crystal & symmetry & case & method & result \\
\hline
TiAu4 & I4/m & +0.75% uniaxial strain along [100] & hybrid DFT (HSE06) & average volume per atom 17 Å^3/atom \\
SrCuSi (strontium copper silicide) & #129 & - & MS-B86bl & average volume per atom 22 Å^3/atom \\
Cd4Se3Te & R3m & - & DFT (r2SCAN) & E$_{f}$ -0.7 eV/atom \\
RbKAuSb (rubidium potassium gold antimonide) & #40 & - & DFT (r2SCAN) & a 6.781 Å; unit cell dimension b 7.883 Å; lattice constant c 10.79 Å; crystal density 5.106 g/cm3; mean nearest-neighbor separation 3.117 Å; average distance d$_{avg}$ from Rb to the 15 nearest atoms 3.974 Å \\